crystal  symmetry  case  theory  remark  result
HfCu3SeS3  R3m  -  PET-MAD-S 1.6 (machine-learned potential)  -  bulk modulus B 33 GPa
ordered LiIn0.5Al0.5Se0.5S1.5  P1  (001) biaxial strain, ε∥ = +1.6%, ε⊥ = 0  PBEsol  -  theoretical energy gap 2.56 eV
AgCuIn intermetallic  I4mm  (100) biaxial strain, ε∥ = -4.5%, ε⊥ = 0  HSE06  -  density of states N(E) averaged over approximately EF ± 0.2 eV 0.187 states/eV per atom; average vF 14.21 10⁵ m/s; strain energy 47.68 meV/atom; mean in-plane stress (negative in compression) -11.32 GPa
HfTaNiSi3  Amm2  -  PBEsol  -  mean atomic volume 15.0 A^3/atom
RbLiH2Cl4  I422  -  PBEsol  -  softest optical mode frequency at q = 0 (negative if unstable) -183.8 cm⁻¹; orientationally averaged electronic relative permittivity εr,∞ 2.742; long-wavelength refractive index n∞ averaged over polarisation directions 1.656; optical birefringence (extraordinary minus ordinary) -0.151
BeCd3S2Se2  R3m  (10-10)-plane biaxial strain: -0.5%  r2SCAN+rVV10  -  mean atomic volume 23.7 A^3/atom
SrAg2Sn3  P6/mmm  -  r2SCAN  -  density of states N(E) averaged over approximately EF ± 0.2 eV 0.394 states/eV per atom; Voigt–Reuss–Hill shear modulus 8.55 GPa; E_Hill 24.37 GPa; C11 59.24 GPa; C12 49.89 GPa; C13 40.53 GPa
Ba3LaC4  I4/mmm  -  HSE06  doubtful: it includes the strain energy of another functional's geometry  heat of formation 1.33 eV/atom